Computed values

Q: What does rev-vdW-DF2//r2SCAN+rVV10 give for RuCp2 adsorbed on bare monoclinic HfO2(001) (adsorbed as the whole molecule, 0.95 per square nanometre) (remark: not checked against measurements; the surface is metastable, as it has a lower form; a bond of the surface opens)?
A: The adsorption energy, negative when adsorption is favourable is -0.96 eV.

Q: What does rev-vdW-DF2//r2SCAN+rVV10 give for HCl adsorbed on amorphous SiO2 with 2.1 OSiMe3 and 2.1 OH per nm² (coverage 0.69 per nm², intact) (remark: not checked against measurements; one small patch, and a learned potential made the glass; the surface is metastable, as it has a lower form)?
A: The adsorption energy, negative when adsorption is favourable is -0.39 eV.

Q: What does RPBE-D3//r2SCAN+rVV10 give for SiH3(NMe2) adsorbed on Ge(100)-(2×1), with one OH and one H on each dimer, and every OH on the same side of the row (adsorbed as the whole molecule, 0.78 per square nanometre) (remark: not checked against measurements; at best metastable, as a reacted form is lower in r2SCAN+rVV10)?
A: The adsorption energy, negative when adsorption is favourable is -0.52 eV.

Task: estimate the ωB97M-V//r2SCAN+rVV10 result for thiophene adsorbed on amorphous Si2N2O with 1.7 NH2, 3.4 OH and 3.4 NH per nm² (adsorbed as the whole molecule, 0.85 per square nanometre) (remark: not checked against measurements; one small patch, and a learned potential made the glass; the surface is metastable, as it has a lower form).
Answer: adsorption energy, negative when adsorption is favourable -0.56 eV

Q: What does RPBE//rev-vdW-DF2 give for HfCl3 on Hf/N-terminated HfN(100) (remark: the same calculation in rev-vdW-DF2 missed its lab check)?
A: The surface binding energy of the adsorbate, Eb (negative if bound) is -2.55 eV and the formation energy referenced to solid Hf and gas-phase HCl and H2 is -5.31 eV.

Task: estimate the RPBE-D3//r2SCAN+rVV10 result for B2H6 adsorbed on amorphous InGaZnO4 with 6.9 OH per nm² (coverage 0.86 per nm², intact) (remark: not checked against measurements; one small patch, and a learned potential made the glass; the surface is metastable, as it has a lower form; at best metastable, as a reacted form is lower in r2SCAN+rVV10).
Answer: adsorption energy, negative when adsorption is favourable -0.38 eV

Task: estimate the RPA+rSE@PBEsol//r2SCAN+rVV10 result for AlMe3 adsorbed on 4H-SiC(0001), with one OH on each top Si atom (adsorbed as the whole molecule, 1.02 per square nanometre) (remark: not checked against measurements; an idealized termination; counts from the monomer, though the vapour can be largely dimers).
Answer: adsorption energy, negative when adsorption is favourable -0.73 eV

Task: estimate the rev-vdW-DF2 result for HN(CH3)2 adsorbed on the Ni (111) facet (remark: this method missed its lab check).
Answer: surface binding energy of the adsorbate, Eb (negative if bound) -1.19 eV and E_f [CH4(g)/NH3(g)/H2(g) reference] 0.70 eV